Simulation summary

According to PBE0-D3(BJ)//ωB97X-D3(BJ), the gas-phase reaction Si(CH3)2(N(CH3)2)2 + C6H5OH → Si(CH3)2(OC6H5)(N(CH3)2) + HN(CH3)2 (second reactant: a molecular model of a phenolic hydroxyl; surface modeled: an oxidised carbon mask, or a resist) (remark: not checked against measurements; part of the path wasn't followed, so the barrier may be higher) has a singlet TS enthalpy relative to isolated reactants (T = 298 K) of 45.7 kJ mol⁻¹.